DFT results

Calculations on an interstitial Mo atom in alpha-Al2O3 [R-3c] (ground-state structure at each charge state q) with r2SCAN meta-GGA (remark: not checked against measurements) yield a transition level above valence band (+2/+1) of 4.37 eV, a pressure coefficient of the transition level's height above the valence band (+2/+1) of -9 meV/GPa and a pressure coefficient of the transition level's depth below the conduction band (+2/+1) of 59 meV/GPa.

Calculations on Be incorporated on the C sublattice in 3C-SiC [F-43m] with HSE06 hybrid DFT yield a transition level above valence band (0/-1) of 1.70 eV and a transition level below conduction band (0/-1) of 0.53 eV. Experimentally, SiC (6H, P63mc) has a defect level above the valence band of 320 meV (for Be, acceptor) and a defect level above the valence band of 0.4 eV (for Be, acceptor).

Calculations on Pd incorporated on the Sn sublattice in tetragonal rutile SnO2 with HSE06 hybrid DFT (remark: less sure for a partly filled d or f shell; a charge may not be stable; the host's gap may be too narrow) yield a transition level above valence band (0/-1) of 2.84 eV and a transition level below conduction band (0/-1) of 0.03 eV.

With rev-vdW-DF2, we obtain for a vacancy on an outer site of N in free-standing monolayer WSi2N4 (remark: such values missed their lab check) a transition level above valence band (+1/0) of 0.01 eV, a transition level below conduction band (+1/0) of 2.07 eV, a transition level relative to the vacuum level (+1/0) of -5.34 eV, a transition level above valence band (0/-1) of 0.87 eV, a transition level below conduction band (0/-1) of 1.21 eV and a transition level relative to the vacuum level (0/-1) of -4.48 eV.

With r2SCAN with HSE06 band edges + a hydrogenic model with r2SCAN's band mass, we obtain for an interstitial K atom in zinc blende GeSi (remark: a lower state may be missing) a transition level above valence band (+1/0) of 1.07 eV and a transition level below conduction band (+1/0) of 0.02 eV.

With r2SCAN+rVV10, we obtain for Co_Hf in free-standing monolayer 1T-HfS2 (remark: such values missed their lab check) a transition level above valence band (0/-1) of 0.39 eV, a transition level below conduction band (0/-1) of 1.24 eV, a transition level relative to the vacuum level (0/-1) of -6.32 eV, a transition level above valence band (-1/-2) of 1.61 eV, a transition level below conduction band (-1/-2) of 0.02 eV and a transition level relative to the vacuum level (-1/-2) of -5.10 eV.

Calculations on Bi-for-Cl substitution in a freestanding monolayer of BiOCl with HSE06 hybrid DFT (remark: such values missed their lab check) yield a transition level above valence band (0/-1) of 2.49 eV, a transition level below conduction band (0/-1) of 1.28 eV, a transition level relative to the vacuum level (0/-1) of -5.69 eV, a transition level above valence band (-1/-2) of 2.80 eV, a transition level below conduction band (-1/-2) of 0.97 eV and a transition level relative to the vacuum level (-1/-2) of -5.38 eV.

With HSE06 hybrid DFT, we obtain for the complex formed by Zn at a substitutional site and Ga at a substitutional site in diamond cubic Si [Fd-3m] (ground-state structure at each charge state q) a transition level above valence band (0/-1) of 0.23 eV, a pressure coefficient of the transition level's height above the valence band (0/-1) of -4 meV/GPa and a pressure coefficient of the transition level's depth below the conduction band (0/-1) of -14 meV/GPa.

Calculations on Cd incorporated on the Pb sublattice in ZrPbO3 [Pbam] (Wyckoff position 4h, coordinated by 8 O at 2.73 Å on average) with r2SCAN with HSE06 band edges (remark: may be too deep; the host's gap is unsure) yield a transition level above valence band (0/-2) of 3.07 eV and a transition level below conduction band (0/-2) of 0.79 eV.

Calculations on Pd incorporated on the Mo sublattice in 2H-MoS2 [P63/mmc] with r2SCAN+rVV10 with HSE06 band edges (remark: less sure for a partly filled d or f shell; a lower state may be missing) yield a transition level above valence band (0/-1) of 0.69 eV and a transition level below conduction band (0/-1) of 0.79 eV.

With r2SCAN meta-GGA, we obtain for an interstitial O atom in wurtzite GaN [P63mc] (total magnetic moment 1 μB for q = -1 and 0 μB for q = -2, metastable configuration at q = -2) (remark: one charge is never the lowest (negative U); this method missed its lab check) a transition level above valence band (-1/-2) of 2.05 eV and a transition level below conduction band (-1/-2) of 0.31 eV.

With HSE06 hybrid DFT, we obtain for a Hf monovacancy in ferroelectric orthorhombic HfO2 (total magnetic moment 0 μB for q = -2 and 1 μB for q = -3, metastable configuration at q = -3) (remark: one charge is never the lowest (negative U)) a transition level above valence band (-2/-3) of 2.19 eV and a transition level below conduction band (-2/-3) of 3.90 eV.

With dielectric-dependent range-separated hybrid r2SCAN, we obtain for the Mo_Se + V_Se pair on opposite faces of a free-standing 2H-MoSe2 monolayer (remark: the defect holds the carrier little better than the perfect sheet does; such values missed their lab check) a transition level above valence band (-1/-2) of 2.63 eV, a transition level below conduction band (-1/-2) of -0.20 eV and a transition level relative to the vacuum level (-1/-2) of -3.35 eV.

With HISS, we obtain for a native Ge interstitial in α-Ge (net spin moment: 0 μB for charge +2, 1 μB for charge +1) (remark: one charge is never the lowest (negative U); this method missed its lab check) a transition level above valence band (+2/+1) of 0.82 eV and a transition level below conduction band (+2/+1) of 0.24 eV.

Calculations on Ba incorporated on the Zr sublattice in monoclinic ZrO2 [P21/c] with HSE06 hybrid DFT (remark: the host's gap may be too narrow) yield a transition level above valence band (+1/0) of 1.04 eV and a transition level below conduction band (+1/0) of 4.22 eV.

Calculations on an interstitial Ta atom in ZrHfO4 [P-1] (atomically ordered alloy) with DD-RSH-CAM (remark: a lower state may be missing; spin-orbit coupling matters here, and is left out; less sure for a partly filled d or f shell; this method missed its lab check) yield a transition level above valence band (+4/+3) of 3.77 eV, a transition level below conduction band (+4/+3) of 2.74 eV, a transition level above valence band (+3/+2) of 4.02 eV, a transition level below conduction band (+3/+2) of 2.49 eV, a transition level above valence band (+2/+1) of 4.80 eV and a transition level below conduction band (+2/+1) of 1.72 eV.

Calculations on Cd on Si's site in GeSi3 [P-4m2] (an ordered alloy, on the 2g site with 2 Si + 2 Ge neighbours at a mean 2.38 Å) with DD-RSH-CAM (remark: may be too deep; this method missed its lab check) yield a transition level above valence band (0/-1) of 0.42 eV and a transition level below conduction band (0/-1) of 0.47 eV.

Calculations on interstitial Cu in amorphous Na2Si2O5 (average of the lowest-energy sites of the cells) with DD-PBE0 on r2SCAN geometries (remark: not checked against measurements; a learned potential made the glass) yield a transition level above valence band (+2/+1) of 3.86 eV and a transition level above valence band (+1/-1) of 6.07 eV.

With G0W0@r2SCAN + r2SCAN relaxation energies, we obtain for interstitial As in zinc-blende BP [F-43m] (remark: a lower state may be missing; not converged with the cell's size; not checked against measurements) a transition level above valence band (+1/0) of 0.65 eV and a transition level above valence band (0/-1) of 1.36 eV.

With r2SCAN meta-GGA, we obtain for the O-site N dopant in low-density a-InGaZnO4 (4.75 g/cc) (O site, original bond lengths 1.82 Å (Ga), 2.15 Å (In), 2.16 Å (In)) (remark: a learned potential made the glass; not checked against measurements, and a related check on crystals missed; one site in one model) a transition level above valence band (+1/-1) of 0.51 eV.

With DD-PBE0 on r2SCAN geometries, we obtain for interstitial Sc in a-SiCN:H with 39 at.% H (average of the lowest-energy sites of the cells) (remark: not checked against measurements; the glass is a bond-switching model) a transition level above valence band (+3/+1) of 1.24 eV and a transition level above valence band (+1/0) of 3.84 eV.

Calculations on N on O's site next to a vacancy of In in bixbyite In2O3 [Ia-3] (in its lowest form at each charge) with HSE06 hybrid DFT (remark: its two charges lie on unlike sites or axes; not checked against measurements) yield a transition level above valence band (+2/0) of 2.38 eV, a pressure coefficient of the transition level's height above the valence band (+2/0) of -4 meV/GPa and a pressure coefficient of the transition level's depth below the conduction band (+2/0) of 41 meV/GPa.

With HSE06 hybrid DFT, we obtain for B incorporated on the C sublattice in Si2CN4 [Aea2] (remark: the host's gap may be too narrow; not checked against measurements) a transition level above valence band (0/-1) of 1.63 eV and a transition level below conduction band (0/-1) of 4.18 eV.

Calculations on Ce incorporated on the Si sublattice in low quartz (SiO2) with r2SCAN with HSE06 band edges (remark: less sure for a partly filled d or f shell; a charge may not be stable; an unsure finite-size correction; the carriers may be the host's own; the host's gap may be too narrow; not checked against measurements) yield a transition level above valence band (+2/+1) of 0.22 eV and a transition level below conduction band (+2/+1) of 7.57 eV.

With r2SCAN meta-GGA, we obtain for P incorporated on the O sublattice in periclase (MgO) (net spin moment: 1 μB for charge +4, 0 μB for charge +3) (remark: it has rearranged away from the named sites; one charge is never the lowest (negative U); an unsure charge correction; this method missed its lab check) a transition level above valence band (+4/+3) of 0.51 eV and a transition level below conduction band (+4/+3) of 5.19 eV.

Calculations on an interstitial Na atom in CuAu-I AlGaAs2 (atomically ordered alloy) with HSE06 + a hydrogenic model with r2SCAN's band mass (remark: a lower state may be missing; this method missed its lab check) yield a transition level above valence band (+1/0) of 1.83 eV and a transition level below conduction band (+1/0) of 0.02 eV.

With HSE06 hybrid DFT, we obtain for a vacancy of Se beside a vacancy of Se in free-standing monolayer PdSe2 (pentagonal) (remark: such values missed their lab check) a transition level above valence band (+1/0) of 0.48 eV, a transition level below conduction band (+1/0) of 1.73 eV, a transition level relative to the vacuum level (+1/0) of -5.49 eV, a transition level above valence band (0/-1) of 1.69 eV, a transition level below conduction band (0/-1) of 0.52 eV and a transition level relative to the vacuum level (0/-1) of -4.29 eV.

With HSE06 + a hydrogenic model with r2SCAN's band mass, we obtain for an interstitial B atom in rhombohedral Bi2Te3 (remark: a lower state may be missing; spin-orbit coupling matters here, and is left out; this method missed its lab check) a transition level above valence band (+1/0) of 0.83 eV and a transition level below conduction band (+1/0) of 0.00 eV.

Calculations on Mo incorporated on the Mg sublattice in Al2MgO4 spinel [Fd-3m] with r2SCAN with HSE06 band edges (remark: less sure for a partly filled d or f shell; an unsure finite-size correction; the host's gap may be too narrow) yield a transition level above valence band (+4/+3) of 1.25 eV, a transition level below conduction band (+4/+3) of 5.93 eV, a transition level above valence band (+3/+2) of 1.73 eV and a transition level below conduction band (+3/+2) of 5.45 eV.

Calculations on W incorporated on the Ca sublattice in fluorite CaF2 with DD-RSH-CAM (remark: spin-orbit coupling matters here, and is left out; less sure for a partly filled d or f shell; the carriers may be the host's own; a charge may not be stable; the host's gap may be too wide) yield a transition level above valence band (+4/+3) of 4.03 eV and a transition level below conduction band (+4/+3) of 9.31 eV.

Calculations on an interstitial Mo atom in diamond (C) with DD-RSH-CAM (remark: a lower state may be missing; not converged with the cell's size; less sure for a partly filled d or f shell; this method missed its lab check) yield a transition level above valence band (+1/0) of 0.99 eV, a transition level below conduction band (+1/0) of 4.57 eV, a transition level above valence band (0/-1) of 5.05 eV and a transition level below conduction band (0/-1) of 0.50 eV.

With DD-RSH-CAM, we obtain for Zn incorporated on the Zr sublattice in zircon (ZrSiO4) a transition level above valence band (0/-2) of 2.25 eV and a transition level below conduction band (0/-2) of 5.73 eV.